[r2SCAN] Zr2GaC in R-3m: superconducting temperature at other mu star (0.10) = 0.35 K, superconducting temperature at other mu star (0.16) = 0.00 K
[r2SCAN] Ca3Pd2 in R-3: superconducting temperature at other mu star (0.10) = 0.00 K, superconducting temperature at other mu star (0.16) = 0.00 K